DFT results

Calculations on a disordered solid solution of Ni3Ge0.75Fe0.25 (Pm-3m, cubic) with DFT (r2SCAN) yield a V/N of 11 Å^3/atom.

With DFT (r2SCAN), we obtain for a random alloy of Al3RuC3 (R-3m) a V/N of 12 Å^3/atom.